First-principles data

crystal & symmetry & case & theory & bulk modulus K [GPa] & experiment \\
\hline
wurtzite gallium mononitride & P6₃mc & - & vdW-DF-cx & 185 & bulk modulus 210 GPa (wurtzite, Brillouin scattering) \\
Sc2Ag2Cu2InGa & P-4m2 & 1 + 1 superlattice & HSE12 & 99 & - \\
tetragonal NbPd & P4/nmm & - & PET-MAD-S 1.6 (machine-learned potential) & 178 & - \\
orthorhombic Hf₃SnN & Cmcm & - & PET-OMat-S (machine-learned potential) & 138 & - \\
YLuGe2 & Pmma & 1 + 1 superlattice & PBEsol & 90 & - \\
triclinic ordered NiZr₀.₅Ti₀.₅ & P1̄ & m/n superlattice, m = 4, n = 4 & PET-OMat-S (machine-learned potential) & 142 & - \\
trigonal ordered Cs₀.₅K₀.₅BaSb & P3̄m1 & m/n superlattice, m = 1, n = 1 & r2SCAN & 23 & - \\
tetragonal InGaBiAs & P4̄m2 & m/n superlattice, m = 2, n = 2 & PET-MAD-S 1.6 (machine-learned potential) & 47 & - \\
tetragonal Ta₃Ni₂ & I4/mmm & - & EAM (force field) & 138 & - \\
tetragonal ordered MnRhCoAl₀.₅Ga₀.₅ & P4̄m2 & m/n superlattice, m = 1, n = 1 & SevenNet-l3i5 (machine-learned potential) & 158 & - \\